compound & case & method & remark & base-10 logarithm of the per-bond Eyring rate in s⁻¹ at 80 °C and a pre-associated etchant concentration of 1 mol L⁻¹ \\
\hline
the aqueous cleavage of the Si-C bond of Si(OSiH3)3-CH3 (a cluster model of a low-k organosilicate) by HF with H3O⁺ & 3 further explicit waters, etchant at 1 mol/L, its parts already together, associative path & LC-ωPBE-D3(BJ)/SMD//B3LYP-D4 & this method missed its lab check; the change with temperature is unreliable & -15.2 \\